First-principles data

Task: estimate the DD-PBE0 on r2SCAN+rVV10 geometries result for SrTiO3 perovskite ((110) film at +1% biaxial strain, space group Cc) (remark: not checked against measurements; its symmetry isn't settled).
Answer: calculated band gap 3.42 eV

Task: estimate the r2SCAN meta-GGA result for an O atom (neighbours Zn at 1.91 Å (which has 4 O), Zn at 2.06 Å (5 O), In at 2.15 Å (5 O), In at 2.35 Å (6 O); 1.79 Å from the defect) at an O vacancy (charge +2; the missing O was bonded to 1 In, 1 Ga and 1 Zn; nearest metals In at 2.1 Å, Ga at 2.3 Å, Zn at 2.4 Å, In at 3.0 Å and In at 3.4 Å) in glassy InGaZnO4 (remark: such values missed their lab check; a learned potential made the glass).
Answer: C_Q (e²qQ/h) of ¹⁷O 2.45 MHz and quadrupole asymmetry parameter η 0.67